Computed values

According to r²SCAN+rVV10, the random-alloy phase of Ba₃Bi₀.₇₅Sb₀.₂₅N (P6₃/mmc, #194) has a formation energy per atom of -1.1 eV/atom.
According to HSE06, C(N)-B(Si) in sinoite (disilicon dinitride oxide) (remark: B_Si–C_N(+2) has rearranged away from the named sites; the host may rearrange around B_Si–C_N(+2); B_Si–C_N can rearrange into a lower defect) has a metastable charge-state transition level (2+/+) referenced to the VBM of 1.08 eV and a metastable charge-state transition level (2+/+) under the CBM of 5.52 eV.